Simulation summary

Formula & Space group & System & Theory & Remark & Result \\
\hline
cubic gold & Fm$\bar{3}$m, no. 225 & 1/6[11$\bar{2}$](111) slip & DFT-r2SCAN & not checked against measurements & γ$_{usf}$ with in-plane atomic positions held fixed and relaxation along the plane normal 76.1 mJ/m²; normalized displacement at the GSFE curve maximum, with atoms relaxed only normal to the fault plane 0.55; ideal shear strength (atoms relaxed only normal to the slip plane) 1.34 GPa; generalized stacking fault energy (GSFE) at the end of the slip path, relaxed only normal to the fault plane 31.0 mJ/m² \\
gaseous InCl(NMe2) & - & name: chloro(dimethylamido)indium & ωB97X-D3(BJ) & - & distance between In and Cl 2.443 Å; distance between In and N 2.712 Å; θ_Cl-In-N 85 degrees \\
wurtzite AlN with 66.7% Ga on the cation sublattice & - & zero external stress, single Ga$_{32}$Al$_{16}$N$_{48}$ SQS cell, lowest-lying free (unconstrained) switching path found, 48-f.u. cell & DFT-PBEsol & not checked against measurements & ferroelectric switching barrier 107.4 meV per formula unit \\
a bilayer of α-In2Se3-type Ga2Se3 (fourfold side down) on α-In2Se3-type Ga2Se3 (fourfold side up) in AcBbA CbBaC stacking & - & sites lettered from the bottom, anions in capitals & rev-vdW-DF2 & not checked against measurements & valence band maximum with respect to the top-surface vacuum level -6.172 eV; E$_{CBM}$ − E$_{vac}$ (top side) -5.489 eV \\
a-InGaZnO (In:Ga:Zn = 1:4:1) & - & O atom (bonded to 4 Ga at 1.93 to 2.16 Å), defect-free, melt-quenched sample 2 & LAK on r2SCAN geometries & such values missed their lab check; a learned potential made the glass & ¹⁷O C_Q -2.81 MHz \\
zinc-blende gallium(III) arsenide & F$\bar{4}$3m, no. 216 & V$_{\mathrm{Ga}}$-mediated Zr$_{\mathrm{Ga}}$ diffusion, path: the lowest for long-range travel, charge -2 & DFT-r2SCAN & a rival form or path lies close; this method missed its lab check & migration volume (positive if pressure raises the barrier) 8.6 Å^3; strain derivative of the migration barrier for biaxial strain in the (001) plane (tensile positive), minimum over orientations -89 meV/%; highest slope of migration energy vs. tensile biaxial strain in the (001) plane among hop orientations 4 meV/%; lowest (signed) strain coefficient of the migration energy among orientations, under uniaxial tension along [110] -57 meV/%; maximum strain derivative of the migration barrier over orientations, uniaxial stress along [110] (tensile strain positive) 28 meV/% \\
bare copper(111) & - & reaction [CH3O3S]* + HfCp(NMe2)3 → NMe2* + [CH3O3S]Hf(C5H5)(NMe2)2 (HfCp(NMe2)3 = (cyclopentadienyl)tris(dimethylamido)hafnium) at a full inhibitor layer of methanesulfonic acid (bound by MeSO3H → CH3SO3* + ½ H2; 5.4 per nm²), A = 1.48 nm², P = 10 Pa & transition-state theory on rev-vdW-DF2//r2SCAN+rVV10 & not checked against measurements; a surface atom is drawn up, over an unknown barrier; an inhibitor lifts off the surface, over an unknown barrier; from a constrained structure, not a true saddle; the reference layer relaxed to a lower form; with estimated vibrations & base-10 logarithm of the unimolecular rate constant from the adsorbed state in s⁻¹ at 250 °C -3.9 \\
gaseous Si(SiMe3)Cl3⁻ & - & doublet, anion of: trichloro(trimethylsilyl)silane & ωB97X-D3(BJ) & - & largest Cl-Si-Si angle (at the central atom) 103 degrees \\
In$_{0.5}$Al$_{0.5}$As grown pseudomorphically on In$_{0.5}$Ga$_{0.5}$As(001) & - & interface #1 & DFT-r2SCAN & the alloy is an ordered stand-in; the same calculation in HSE06 missed its lab check & valence band offset (VBM of In0.5Ga0.5As less that of In0.5Al0.5As) 0.22 eV \\
Mo(NH$_{3}$)(CO)* dissociation to Mo(NH$_{2}$)(CO)* and H* on the Mo/N termination of β-Mo$_{2}$N(001) & - & - & harmonic transition-state theory on rev-vdW-DF2 & this method missed its lab check on barriers & log10(k$_{1}$/s⁻¹), forward step, T = 200 °C 4.1; log10(k$_{1}$/s⁻¹), forward step, T = 300 °C 5.4; log10(k$_{1}$/s⁻¹), forward step, T = 400 °C 6.4; 300 °C reverse rate constant per site at unit coverages, log10(k/s⁻¹) -2.3 \\
unimolecular decomposition of GaOF(g) to GaO(g) and F(g) & - & - & PBE0-D3(BJ)//ωB97X-D3(BJ) & not checked against measurements & D_0 4.49 eV \\
Ge dangling bond bonded to two Si atoms and one Ge atom near the interface between SiO$_{2}$ and fully relaxed Si$_{0.25}$Ge$_{0.75}$(001) & - & 0.9 Å into the Si0.25Ge0.75 from interface 1, total charge 0, reaction: Ge-H → bare Ge + H in a nearby bond & HISS + transition-state theory with a kT/h prefactor & one path at one site in one model; the same calculation in HSE06 missed its lab check & lg(k$_{f}$/s⁻¹), ZPE-corrected, at 125 °C -18.1; lg(k$_{f}$/s⁻¹), ZPE-corrected, at 400 °C -5.2 \\